Calculated properties

otherwise H-terminated Si(001)-(2×1), reaction C2H5* → H* + C2H4(g) (β-hydride elimination; the group's β H atom goes to the Si atom that bore the alkyl) at the two atoms of one dimer (Si-C2H5 and Si-H), 2.36 nm² cell; transition-state theory on r²SCAN+rVV10 (remark: not checked against measurements); log10 of the rate constant in s⁻¹ at 400 °C: -12.2; log10 of the rate constant in s⁻¹ at 600 °C: -6.3; log10 of the rate constant in s⁻¹ at 800 °C: -2.6; log10 of the rate constant in s⁻¹ at 1000 °C: 0.0